Calculated properties

With GGA-PBEsol, we obtain for cubic Li<sub>3</sub>MoF<sub>6</sub> (Fm-3m, no. 225) (at 15 GPa) a lattice parameter a of 7.454 Å, a density ρ of 3.701 g cm⁻³ and a mean nearest-neighbor separation of 1.959 Å. Calculations on orthorhombic HfSn<sub>2</sub>SiO<sub>8</sub> (Cmmm, no. 65) (+3% biaxial strain in the (001) plane, other dimensions held) with revTPSS yield a reciprocal of the direction-averaged inverse hole effective mass of 1.929 m_0, a strain energy of 23.50 meV per atom and a mean in-plane normal stress in the tension-positive convention of 11.26 GPa.